DD-RSH-CAM gives NaLiAl₂O₄ [P2/m] a theoretical band gap of 9.8 eV.
r2SCAN gives Ta₂CCl [R-3m] a theoretical band gap of 0.0 eV.
HSE06 predicts that SrPt₄P₆ [C2/c] has a theoretical band gap of 0.8 eV.
r2SCAN+rVV10 gives Nb₂SiS₆ [P-3m1] a theoretical band gap of 0.2 eV.